Computed values

Formula; Space group; System; Functional; Remark; Result
interstitially incorporated P in amorphous Hf41Si11N48; -; inserted into the largest voids, then relaxed, average over sites; r2SCAN; "not checked against measurements; a learned potential made the glass"; incorporation energy with respect to bulk P -0.88 eV
hexagonal tungsten carbide; #187; point defect Fe_{W}, element-rich limits at μ_i = μ_i(pure element) or where a vacancy formation energy reaches zero, other compounds neglected; optB86b-vdW on r2SCAN geometries; not checked against measurements; "defect formation energy of dissolved Fe, W-rich chemical potentials, bulk Fe reference 1.95 eV; defect formation energy of dissolved Fe, C-rich chemical potentials, bulk Fe reference 1.46 eV"